LAK gives Ba4AsBr4Cl (Immm, #71) (remark: doubtful: it includes the strain energy of another functional's geometry) an energy of mixing ΔE_mix (reference states: Ba4AsBr5 and Ba4AsCl5, both in space group Immm) of 6.670 meV atom⁻¹.
optB86b-vdW gives Ba4AsBr2Cl3 (Imm2, #44) (remark: doubtful: it includes the strain energy of another functional's geometry) an energy of mixing ΔE_mix (reference states: Ba4AsBr5 and Ba4AsCl5, both in space group Immm) of 8.632 meV atom⁻¹.